Formula & Case & Theory & Remark & Result \\
\hline
dissociation of adsorbed H$_2$O into adsorbed OH and H on Rh(111) & - & rev-vdW-DF2 & not checked against measurements & surface reaction energy ΔE, each adsorbate in its own cell -0.03 eV \\
an isolated pair of neutral K and Sc atoms & lowest electronic state found, spin-unrestricted & scalar-relativistic r2SCAN & spin-contaminated, so the true ground state's may differ & twice the total spin projection (2S_z) at 0.5 Å 0.00 \\